Computed values

At the GAM level, Bi3Sb5O14 (space group P1) (remark: doubtful: it includes the strain energy of another functional's geometry) shows an E_mix (ref. Bi4O7 and Sb4O7, both P-1) of 17.14 meV per atom. According to HSE06 hybrid DFT, Bi5Sb3O14 (space group P-1) (remark: doubtful: it includes the strain energy of another functional's geometry) has an E_mix (ref. Bi4O7 and Sb4O7, both P-1) of -46.48 meV per atom.